DFT results

Formula & Symmetry & Case & Method & Remark & Result \\
\hline
monoclinic hafnium oxide & - & Y substitutional on Hf neighboring a N substitutional on O (YHf–NO), charge +3, spin 1/2, on the O site with 3 Hf at a mean 2.08 Å, about C1 symmetry, nucleus: O with 1 N at 1.36 Å and 3 Hf at 2.26 to 2.36 Å, 1.36 Å from the atom with the most spin & HSE06 & - & p-projected spin magnetization within the atom's PAW sphere 0.083 electrons \\
bixbyite In2O3 & Ia-3 & C on O's site next to Sn on In's site, charge 0, C1 symmetry & RPBE at r2SCAN's lattice & - & length of the defect's C-Sn bond 2.115 angstrom \\
zirconium nitride & Fm$\bar{3}$m & under uniaxial compression along [110], all other stress components relaxed & r2SCAN & - & (V − V$_{0}$)/V$_{0}$ at 12% strain in compression -6.1 %; (V − V$_{0}$)/V$_{0}$ at 14% strain in compression -7.2 %; (V − V$_{0}$)/V$_{0}$ at 16% strain in compression -8.3 %; (V − V$_{0}$)/V$_{0}$ at 18% strain in compression -9.2 %; (V − V$_{0}$)/V$_{0}$ at 20% strain in compression -10.4 % \\
Si dangling bond back-bonded to three Si atoms near the HfO$_{2}$/Si(001) interface & - & 0.6 Å into the Si from interface 1, the upper (001) face of Si against HfO2, total charge 0, reaction: Si-F + H2O → Si-OH + HF & HSE06 & one path at one site in one model; the bonds that change differ from those named; an end point may not be fully relaxed; more than one step, with one saddle converged; the path dips below its end; not checked against measurements & back-reaction barrier, E$_{b}$,rev 0.42 eV \\